Compound & Space group & Method & Result \\
\hline
Ni2PtSi & Fmmm & r²SCAN & first-neighbor distance r(Ni–Si) 2.31 Å; first-neighbor distance r(Pt–Si) 2.45 Å \\
half-Heusler ErAuPb & - & r²SCAN & first-neighbor distance r(Au–Pb) 2.92 Å; first-neighbor distance r(Er–Au) 2.92 Å \\
WMn$_{8}$Ru$_{3}$ & P3m1 & r²SCAN & d$_{NN}$(Mn–Mn) 2.28 Å; first-neighbor distance r(Mn–Ru) 2.74 Å; first-neighbor distance r(W–Ru) 2.75 Å \\
CrNi$_{6}$Rh$_{2}$ & C2/m & r²SCAN & d$_{NN}$(Ni–Ni) 2.47 Å; first-neighbor distance r(Ni–Rh) 2.51 Å; first-neighbor distance r(Cr–Rh) 2.55 Å \\